{"formula": "adsorbed H on the stepped (211) face of Rh", "case": "1.4 H atoms per nm², energetically preferred site", "xc": "rev-vdW-DF2", "height of H relative to the top atomic plane of the clean surface [Å]": 1.07, "r(H–nearest Rh) [Å]": 1.76, "Bader effective charge of H [e]": -0.16}